Calculated properties

Formula, System, Method, Remark, Nuclear quadrupole coupling constant C_Q of ⁷¹Ga [MHz], EFG asymmetry parameter η
non-crystalline InGaZnO4, "Ga atom (bonded to 4 O; 2.64 Å from the defect) at interstitial H (charge +1; as a hydroxyl; nearest metals Ga at 2.5 Å, Ga at 2.6 Å, In at 2.6 Å, Ga at 2.9 Å and Zn at 3.1 Å)", r2SCAN, such values missed their lab check; a learned potential made the glass, 19.0, 0.67